Ag14Sn2Te9 in P-1 was studied in r²SCAN+rVV10, where its minimum silver–tellurium bond distance d_min equals 2.78 angstrom, its Ag–Ag nearest-neighbor distance equals 2.80 angstrom and its minimum tin–tellurium bond distance d_min equals 2.97 angstrom.
Within r2SCAN, K3Li2PbF9 in P-3m1 is found to have a minimum lithium–fluorine bond distance d_min of 1.88 angstrom, a minimum lead–fluorine bond distance d_min of 2.07 angstrom and a minimum potassium–fluorine bond distance d_min of 2.64 angstrom.
Within r²SCAN+rVV10, PrBi in P4/mmm is found to have a minimum praseodymium–bismuth bond distance d_min of 3.45 angstrom.
Na3LiTl4Br8 in R-3m was studied in r²SCAN+rVV10, where its minimum lithium–bromine bond distance d_min equals 2.87 angstrom, its minimum sodium–bromine bond distance d_min equals 2.94 angstrom and its minimum thallium–bromine bond distance d_min equals 3.27 angstrom.